First-principles data

## quartz (SiO₂) (space group P3₂21, trigonal), B-for-Si substitution paired with a Ge-for-Si substitution, charge +1, spin 1, about C1 symmetry, nucleus: O with 1 B at 1.43 Å and 1 Ge at 1.79 Å, 2.49 Å from the atom with the most spin
HSE06 results
remark: HSE06, which gave the structure, may spread the hole too far
p contribution to the site's PAW-sphere spin magnetisation: 0.368 electrons